* PbPtBr6 (C2/c), Sb on Pt's site: r²SCAN+rVV10, against HSE06's band edges defect's donor level, below the conduction-band bottom 1.08 eV, defect's acceptor level, above the valence-band top 1.73 eV, defect's deepest level, from the nearer band edge 1.08 eV
* stannite Cu2ZnGeS4 (I-42m), Os on Cu's site: r²SCAN, against HSE06's band edges defect's donor level, below the conduction-band bottom 0.70 eV, defect's acceptor level, above the valence-band top 1.08 eV, defect's deepest level, from the nearer band edge 0.70 eV
* monoclinic gallium sesquioxide, Cr-for-Ga substitution: r²SCAN, against HSE06's band edges defect's donor level, below the conduction-band bottom 2.51 eV, peak of the defect's emission 1.68 eV, defect's classical barrier to capture 0.86 eV
* ordered In0.5Al0.5N (Pmc2_1), interstitial Cu: a hydrogen-like model (on r²SCAN's band mass) (remark: a hydrogen-like estimate) defect's donor level, below the conduction-band bottom 0.03 eV
* B1 zinc monoxide, interstitial Cl: r²SCAN, against HSE06's band edges defect's donor level, below the conduction-band bottom 0.78 eV, defect's acceptor level, above the valence-band top 1.95 eV, defect's deepest level, from the nearer band edge 0.78 eV
* Bi4As2Se3 (P-3m1), Zn-for-Bi substitution: r²SCAN+rVV10, against HSE06's band edges defect's donor level, below the conduction-band bottom 0.59 eV, defect's acceptor level, above the valence-band top 0.02 eV, defect's deepest level, from the nearer band edge 0.02 eV
* Ca2ZrO4 (Pbam), interstitial Br: r²SCAN, against HSE06's band edges defect's donor level, below the conduction-band bottom 3.42 eV, defect's acceptor level, above the valence-band top 2.05 eV, defect's deepest level, from the nearer band edge 2.05 eV
* Zn2TaN3 (Cmc2_1), interstitial Li: r²SCAN, against HSE06's band edges defect's donor level, below the conduction-band bottom 0.27 eV, defect's deepest level, from the nearer band edge 0.27 eV
* CaZnOS (calcium zinc oxysulfide) (P6_3mc), Cu-for-Zn substitution: r²SCAN, against HSE06's band edges defect's donor level, below the conduction-band bottom 3.59 eV, defect's acceptor level, above the valence-band top 1.51 eV, defect's deepest level, from the nearer band edge 1.51 eV, peak of the defect's emission 1.98 eV, defect's classical barrier to capture 1.81 eV
* ordered Ga0.5Al1.5O3 (P-1), Ga-on-Al antisite: r²SCAN, against HSE06's band edges defect's donor level, below the conduction-band bottom 5.04 eV, defect's deepest level, from the nearer band edge 0.72 eV
* Mg2Ni3O8 (C2/m), Ru on Ni's site: r²SCAN, against HSE06's band edges defect's donor level, below the conduction-band bottom 0.96 eV, defect's deepest level, from the nearer band edge 0.96 eV, peak of the defect's emission 1.46 eV, defect's classical barrier to capture 2.66 eV
* orthorhombic Bi2Se3 (Pnma), Pb on Bi's site: r²SCAN+rVV10, against HSE06's band edges defect's donor level, below the conduction-band bottom 1.12 eV, defect's acceptor level, above the valence-band top 0.41 eV, defect's deepest level, from the nearer band edge 0.41 eV
* Bi2O2(SO4) (C2/c), interstitial Cu: r²SCAN, against HSE06's band edges defect's donor level, below the conduction-band bottom 0.90 eV, defect's acceptor level, above the valence-band top 3.14 eV, defect's deepest level, from the nearer band edge 1.27 eV
* beta-triboron silicide, interstitial As: r²SCAN, against HSE06's band edges defect's donor level, below the conduction-band bottom 0.53 eV, defect's acceptor level, above the valence-band top 1.65 eV, defect's deepest level, from the nearer band edge 1.07 eV
* Ba3Mo2O9 (R-3c), interstitial S: r²SCAN, against HSE06's band edges defect's donor level, below the conduction-band bottom 1.63 eV, defect's acceptor level, above the valence-band top 3.11 eV
* wolframite-type magnesium molybdate, interstitial Fe: r²SCAN, against HSE06's band edges defect's donor level, below the conduction-band bottom 0.52 eV, defect's deepest level, from the nearer band edge 1.69 eV